First-principles data

B$_6$As$_5$Sb (Cm) by mTASK -> hole conductivity effective mass (directional harmonic mean) 0.200 m_e
ordered Cd$_{0.75}$Hg$_{0.25}$S (Amm2), +1.5% equibiaxial strain in (010) by AM05 -> hole conductivity effective mass (directional harmonic mean) 0.333 m_e, strain energy per atom 2.909 meV/atom, mean in-plane stress σ$_∥$ (positive = tensile) 1.172 GPa
Mg$_2$SiS$_4$ (P$\bar{3}$m1), -1% [11$\bar{2}$0] uniaxial strain by r2SCAN+D3(BJ) -> hole conductivity effective mass (directional harmonic mean) 1.705 m_e
Ca$_2$MgTe$_3$ (Immm) by mTASK -> hole conductivity effective mass (directional harmonic mean) 0.393 m_e
InGa$_2$Al$_3$As$_6$ (P3m1), [11$\bar{2}$0] axis strained by +1.6%, remaining dimensions unchanged by r2SCAN+D3(BJ) -> hole conductivity effective mass (directional harmonic mean) 0.259 m_e
C$_2$Br$_3$N (Cmc2$_1$), at 3 GPa by TASK -> hole conductivity effective mass (directional harmonic mean) 1.373 m_e
HgZn$_2$Te$_3$ (Imm2) by SG4 -> hole conductivity effective mass (directional harmonic mean) 0.116 m_e, arithmetic mean of the Voigt and Reuss shear moduli 19.43 GPa, Hill Young's modulus E$_H$ 51.27 GPa, Poisson's ratio from the Hill-averaged bulk and shear moduli 0.319, polycrystalline longitudinal sound velocity 3.327 km/s
H$_8$NC$_3$Cl (P2$_1$/c), +1.2% [010] uniaxial strain by PBEsol+D3 -> hole conductivity effective mass (directional harmonic mean) 3.627 m_e
Pb$_2$HgSe$_2$Cl$_2$ (C2/m) by PBEsol -> hole conductivity effective mass (directional harmonic mean) 2.194 m_e
chalcopyrite CuAlS2 (I-42d) by r2SCAN -> hole conductivity effective mass (directional harmonic mean) 0.876 m_e; vs expt.: hole mass = 1.1 m_e (single crystal, heavy holes, topmost valence band V1, from exciton translation mass 1.0-1.3, exciton reflectivity analysis)
Ag$_3$Cd$_2$SbO$_6$ (C2/m) by r2SCAN (remark: doubtful) -> hole conductivity effective mass (directional harmonic mean) 3.097 m_e
C$_{26}$H$_{12}$S$_8$ (P$\bar{1}$), at 2 GPa by LDA (remark: doubtful) -> hole conductivity effective mass (directional harmonic mean) 0.798 m_e
TlLuTe$_2$ (P6$_3$/mmc) by PBEsol -> hole conductivity effective mass (directional harmonic mean) 0.214 m_e
Ga5P3As2 (C2), -1% biaxial strain in the (010) plane by PBEsol -> hole conductivity effective mass (directional harmonic mean) 0.169 m_e, strain energy per atom 1.893 meV/atom, mean in-plane stress σ$_∥$ (positive = tensile) -1.349 GPa
PbCdF$_4$ (C2/m), at the lattice parameters of PbCuF$_4$ by PBEsol -> hole conductivity effective mass (directional harmonic mean) 3.773 m_e, arithmetic mean of the Voigt and Reuss shear moduli 18.09 GPa, Hill Young's modulus E$_H$ 49.01 GPa, Poisson's ratio from the Hill-averaged bulk and shear moduli 0.354, polycrystalline longitudinal sound velocity 3.336 km/s
Ca$_2$LaNaSe$_4$ (Cmmm), at the lattice parameters of Ca$_2$LaAgSe$_4$ by r2SCAN -> hole conductivity effective mass (directional harmonic mean) 0.636 m_e
CsInMo2O8 (P-3m1), -1.2% uniaxial strain along [11-20] by PBEsol (remark: doubtful) -> hole conductivity effective mass (directional harmonic mean) 3.273 m_e
potassium hexabromotitanate(IV) (K$_2$TiBr$_6$) (I4/m) by LAK (remark: doubtful) -> hole conductivity effective mass (directional harmonic mean) 1.617 m_e
CaTiPb$_2$O$_6$ (P4mm), -0.75% equibiaxial strain in (001) by GLLB-SC -> hole conductivity effective mass (directional harmonic mean) 0.838 m_e
bismuth orthotantalate (BiTaO$_4$) (P$\bar{4}$m2) by PBEsol -> hole conductivity effective mass (directional harmonic mean) 0.857 m_e
Ag$_3$HfH$_7$ (Fmm2) by r2SCAN -> hole conductivity effective mass (directional harmonic mean) 0.544 m_e
hexachlorobenzene (perchlorobenzene) by rVV10 -> hole conductivity effective mass (directional harmonic mean) 3.076 m_e
montroydite (mercury monoxide) (Pnma) by LMBJ -> hole conductivity effective mass (directional harmonic mean) 1.542 m_e
Cs$_2$K$_4$I$_5$Br (Amm2), [001]–[010] shear strain: +1.8% by PBEsol -> hole conductivity effective mass (directional harmonic mean) 1.055 m_e, strain energy per atom 0.137 meV/atom, τ 0.053 GPa
KLaSn$_2$O$_6$ (I$\bar{4}$2m), -2% equibiaxial strain in (001) by r2SCAN (remark: doubtful) -> hole conductivity effective mass (directional harmonic mean) 1.511 m_e
gallium monosulfide (GaS) (R$\bar{3}$m), +1% equibiaxial strain in (10$\bar{1}$0) by r2SCAN+D3(BJ) -> hole conductivity effective mass (directional harmonic mean) 0.484 m_e, strain energy per atom 0.891 meV/atom, mean in-plane stress σ$_∥$ (positive = tensile) 0.802 GPa
ZnGa2SnO6 (R3) by r2SCAN -> hole conductivity effective mass (directional harmonic mean) 1.977 m_e
Mg$_3$MnO$_4$ (Cmmm) by PBEsol (remark: doubtful) -> hole conductivity effective mass (directional harmonic mean) 2.781 m_e
strontium tin oxide (SrSnO$_3$) (Imma), +3.6% [010] uniaxial strain by PBEsol (remark: doubtful) -> hole conductivity effective mass (directional harmonic mean) 1.690 m_e
Ba$_3$SrNb$_2$O$_9$ (P$\bar{3}$m1), [11$\bar{2}$0] axis strained by +2.4%, remaining dimensions unchanged by r2SCAN (remark: doubtful) -> hole conductivity effective mass (directional harmonic mean) 1.881 m_e
BaFeSeO6 (P312) by rSCAN (remark: doubtful) -> hole conductivity effective mass (directional harmonic mean) 3.042 m_e
YScO$_4$ (Cm), -0.5% equibiaxial strain in (001) by rSCAN -> hole conductivity effective mass (directional harmonic mean) 2.032 m_e